* B20 CoSi in P213: r2SCAN atomic volume 10.5 Å³/atom
* AgAlO₄Si in R3c, No. 161: r²SCAN, for one domain at 0 K unsigned longitudinal piezoelectric modulus d in the c direction 4.4 pC/N
* Hf₂O₆Ti in C2/c, No. 15: r2SCAN density ρ 8.50 g/cm³, formation energy with respect to competing phases 52 meV/atom, cohesive energy 7.42 eV atom⁻¹
* Al₂Te₆Zn₃ in C2, No. 5: HSE06 theoretical E_g^dir 2.28 eV, theoretical band gap including spin-orbit coupling 2.02 eV
* LiNiO₄Sb in Imma, No. 74: r²SCAN+U phonon mean free path at 50% cumulative lattice thermal conductivity at room temperature (BTE, r2SCAN+U) 67.8 nm, four-phonon contribution to the total scattering rate of heat-carrying phonons at room temperature (BTE, r2SCAN+U) 3.1 %
* Ga₃O₇V in R3m, No. 160: r2SCAN G-modulus 58 GPa, elastic modulus (E) 155 GPa
* MoGe2 in Pnma, (001) surface: r²SCAN+rVV10 surface energy σ 1.96 J/m^2
* petzite (Ag₃AuTe₂): phonons at Γ and the response to a field (r²SCAN+rVV10) static dielectric constant used in AMSET 25.6, effective polar optical phonon energy ħω_po 10 meV
* N₂NbY (0001) surface in P6₃/mmc, No. 194: r2SCAN surface energy σ 2.68 J/m^2
* V2O3 in Ibca: r²SCAN+U with independent particles and r²SCAN+U's gap polarization-dependent absorption edge shift 0.12 eV, independent-particle electronic dielectric constant 6.09, abs. coeff. (589 nm) 5.77 per μm
* C15 Bi₂K: PBEsol intrinsic resistivity at 300 K 26.9 micro-ohm cm
* Ga₂LaMg₃ (213̄1) surface in P6/mmm, No. 191: r2SCAN workfunction 3.52 eV
* Cu₂GeS₄Sr in P3₂21, No. 154: r2SCAN bulk elastic modulus 65 GPa
* Sb2Si2Te5 in P-3m1, (0001) surface: r²SCAN+D4 ionization energy 4.53 eV
* Bi₃In₅ in I4/mcm, No. 140: PBEsol bulk elastic modulus 46 GPa
* Lu₂O₆U in Immm, No. 71: AMSET without the carriers' screening of phonons (r²SCAN's bands fitted to HSE06's, with spin-orbit coupling) n-type carrier mobility at 900 K computed with AMSET 1 cm²/(V s), (S²σ)_max (n-type, T = 900 K, AMSET) 2.6 μW/(cm K²), S (AMSET, n_e = 10¹⁹ cm⁻³, T = 900 K) -593 μV K⁻¹, peak n-type ZT at 900 K with an assumed lattice thermal conductivity 0.22, AMSET electron mobility along the second-best axis at 900 K 0.0 cm²/(V s), inverse electron lifetime due to polar phonons in the impurity-free crystal at 900 K 728.1 per ps